Calculated properties

compound & symmetry & method & N(E) within ~0.2 eV of E_F [states/eV per atom] & average Fermi velocity [10⁵ m/s] \\
\hline
NiSnSb2 & P3m1 & DFT-PBEsol & 0.529 & 5.912 \\